Calculations on solid W(C4H6)(CO)4 (C4H6 has SMILES C=CC=C) (molecular crystal, space group P-1, 2 formula units per primitive cell, hypothetical packing copied from the Cr analogue) with rev-vdW-DF2 yield an average W-C bond distance of 2.199 Å, a minimum intermolecular O–H distance of 2.42 Å, a minimum intermolecular O–C distance of 3.06 Å, a minimum intermolecular C–H distance of 2.83 Å and a minimum intermolecular W–O distance of 3.90 Å.
Calculations on solid W(C6H6)(CO)3 (molecular crystal, space group P21/m, 2 formula units per primitive cell) with rev-vdW-DF2 yield an average W-C bond distance of 2.243 Å, a minimum intermolecular O–H distance of 2.46 Å, a minimum intermolecular C–H distance of 2.75 Å, a minimum intermolecular O–C distance of 3.08 Å and a minimum intermolecular W–C distance of 4.40 Å.